formula & functional & remark & topmost occupied level with respect to the bulk VBM [eV] & lowest unoccupied level with respect to the bulk conduction band bottom [eV] \\
\hline
Σ65 (810)[001] symmetric tilt grain boundary in diamond-cubic Si & r2SCAN meta-GGA & from thin grains and few k-points, so it can be tenths of an eV off & -0.02 & 0.01 \\